Compound, Symmetry, System, Theory, Remark, Result
Cu2InAlTe4, I-42m, Mg on In's site, r²SCAN+rVV10 with HSE06 band edges, -, (0/-) charge transition level above the VBM 0.05 eV; (0/-) charge transition level below the CBM 1.15 eV
HfTi2Ni4Sb4, I-42m, "(110) surface, ending in HfNi2Sb2 over Ni, from the bulk band edges", r²SCAN, -, electron affinity (EA) 3.9 eV
hexagonal La2O3, -, pair made of an O-site vacancy and a N dopant on an O site, HSE, a level of v_O(-1) may be missing; a level of N_O–v_O may be missing, "binding energy ((N_O-V_O)^{2-} formed from N_O^{-} + V_O^{-}, energy cost of separating the pair) -0.07 eV"
Y2O3, -, "C migration by the interstitial mechanism, bixbyite, charge +4", HSE, this method missed its lab check, three-dimensional diffusion barrier 2.13 eV
AgCuCdSiS4, Pmn21, random mixed crystal, HSE, -, calculated E_gap 2.2 eV
bulk 2H-MoS2, -, "interstitial F diffusion, -1 charge state", HSE, "r2SCAN's barrier changed by -0.11 eV from the smaller supercell to the larger, so it may not be converged in the cell's size; this method missed its lab check", diffusion barrier in the (0 0 1) plane 1.10 eV
Ba4Nb2O9, P63/m, "O vacancy, site 12i at 0.11 0.36 0.61", DD-RSH-CAM, -, (-/2-) charge transition level above the VBM 6.19 eV; (-/2-) charge transition level below the CBM 0.55 eV
Hf2Sc3Si4, P41212, "(100) surface, terminated by Si over a half layer of Sc2Hf2 and ScHfSi", r²SCAN, -, mean tensile surface stress (τ11 + τ22)/2 1.4 N/m
monoclinic As2Se3, P21/c, "As on Se's site, site 4e at 0.13 0.62 0.6", r²SCAN+rVV10 with HSE06 band edges, further charges may be stable, emission bandwidth at 300 K for electron capture by a center of charge 0 0.28 eV
CdHgMg2Se4, I-42m, "interstitial H atom, in the growth regime where the defect forms most readily", r²SCAN+rVV10 with HSE06 band edges, -, formation energy at the VBM for charge state +1 0.25 eV; formation energy at the VBM for charge state -1 3.69 eV
AlVFe2, Fm-3m, "(110) surface, terminated by AlVFe2 over AlVFe2", r²SCAN, -, mean tensile surface stress (τ11 + τ22)/2 2.7 N/m
o-HfO2, Pca21, pair made of a Mg dopant on a Hf site and a La dopant on a Hf site, HSE, shallow levels aren't counted, most negative thermodynamically stable charge state -3 e